First-principles data

We ran DD-PBE0 on HSE06 geometries on interstitial C next to interstitial C in diamond cubic Si [Fd-3m] (charge -1, spin 1/2, about Cs symmetry, nucleus: Si with 4 Si at 2.31 to 2.36 Å, 3.35 Å from the atom with the most spin, mean of 2 alike) (remark: the isotropic part lacks core polarization) and found that its isotropic part of the ²⁹Si hyperfine tensor is -58.3 MHz and its axial spin-dipolar term b of the ²⁹Si A-tensor (A∥ = a_iso + 2b) is -4.68 MHz. We ran HSE06 on the As_Si-C_i associate in 4H-CSi (4H polytype, charge 0, spin 1/2, on the hexagonal site of Si, about Cs symmetry, nucleus: Si with 5 C at 1.91 to 2.10 Å, 1.98 Å from the atom with the most spin) (remark: the isotropic part lacks core polarization) and found that its isotropic part of the ²⁹Si hyperfine tensor is 13.5 MHz and its axial spin-dipolar term b of the ²⁹Si A-tensor (A∥ = a_iso + 2b) is 0.50 MHz.